compound  space group  case  functional  remark  result
rhombohedral LiInS₂(11-20) surface  R3m  film 3.8 angstroms in thickness  MACE-MPA-0 (machine-learned potential)  -  specific surface energy 0.18 J/m^2
hexagonal WAl₅  P6₃22  neutral missing Al atom (site 1 of 3), simulation box of 48 atoms  r²SCAN  -  density of states within about 0.4 eV of the Fermi energy 0.202 states/eV per atom
orthorhombic Pt₁₀In₂AsP  Pmmm  -  r2SCAN+rVV10  -  density of states within about 0.4 eV of the Fermi energy 0.201 states/eV per atom
monoclinic ZrGe₂Si₃N₈  Pm  neutral missing N atom (site 8 of 8), simulation box of 42 atoms  GGA-PBEsol  -  average displacement of first-nearest-neighbor atoms away from the defect site -0.066 angstrom; maximum atomic displacement in the host lattice 0.108 angstrom
cubic Si₄Ge₃C  P-43m  Bi substitutional on Ge, sublattice concentration 1/24  DFT-LDA  -  a-axis length 5.215 angstrom; mean dopant–neighbour distance over the 4 closest atoms 2.580 angstrom; ΔV_atom/V_atom 1.213 %
monoclinic LuTaO₄(0 1 0) surface  Pc  film 15.1 angstroms in thickness  r²SCAN  -  specific surface energy 1.09 J/m^2
CsNaF3  Pm-3m  -  AM05  doubtful  density of states within about 0.4 eV of the Fermi energy 1.171 states/eV per atom
willemite-II Si₃N₄  I-43d  neutral interstitial H atom, Si-rich limit, 28-atom supercell  r²SCAN  -  defect formation energy 3.78 eV